Simulation summary

[r2SCAN on HSE06 geometries] InGaZnO₄ (P2/m, No. 10), Os dopant on a Ga site, Ga and Zn ordered in rows, charge +2, spin 1/2, about Cs symmetry, nucleus: In with 6 O at 2.13 to 2.26 Å, 3.68 Å from the atom with the most spin, mean of 2 alike (remark: the isotropic part lacks core polarization): ¹¹⁵In isotropic hyperfine constant = 25.0 MHz, ¹¹⁵In dipolar hyperfine coupling T (A∥ = A_iso + 2T) = 2.93 MHz
[HSE06 hybrid DFT] bixbyite In₂O₃, pair made of an In monovacancy and a Sn dopant on an In site, charge -1, spin 1/2, on the In site with 6 O at a mean 2.18 Å and the In site with 6 O at a mean 2.19 Å, about C1 symmetry, nucleus: In with 6 O at 2.12 to 2.23 Å, 4.7 Å from the atom with the most spin (remark: this charge is never the stable one; the isotropic part lacks core polarization): ¹¹⁵In isotropic hyperfine constant = -19.1 MHz, ¹¹⁵In dipolar hyperfine coupling T (A∥ = A_iso + 2T) = 0.97 MHz
[r2SCAN on HSE06 geometries] diamond cubic Si (Fd-3m), In on Si's site next to interstitial Fe, charge 0, spin 3/2, about C2v symmetry, nucleus: In with 4 Si at 2.51 to 2.62 Å and 1 Fe at 2.74 Å, part of the defect, 2.74 Å from the atom with the most spin (remark: the isotropic part lacks core polarization; in a test radical the isotropic part was over 25% off the all-electron value): ¹¹⁵In isotropic hyperfine constant = -11.4 MHz, ¹¹⁵In dipolar hyperfine coupling T (A∥ = A_iso + 2T) = 18.8 MHz
[HSE06 hybrid DFT] zinc-blende InP (F-43m), vacancy of In, charge 0, spin 1/2, about Cs symmetry, nucleus: In with 4 P at 2.55 to 2.56 Å, 4.33 Å from the atom with the most spin (remark: a lower, rearranged state exists; the state is in doubt; the isotropic part lacks core polarization): ¹¹⁵In isotropic hyperfine constant = 147 MHz, ¹¹⁵In dipolar hyperfine coupling T (A∥ = A_iso + 2T) = 6.11 MHz
[HSE06 hybrid DFT] m-HfO₂, pair made of an O monovacancy and an In dopant on a Hf site, charge +2, spin 1/2, on the O site with 3 Hf at a mean 2.08 Å, about C1 symmetry, nucleus: In with 6 O at 2.09 to 2.22 Å, part of the defect, 2.2 Å from the atom with the most spin (remark: the isotropic part lacks core polarization): ¹¹⁵In isotropic hyperfine constant = -126 MHz, ¹¹⁵In dipolar hyperfine coupling T (A∥ = A_iso + 2T) = 2.32 MHz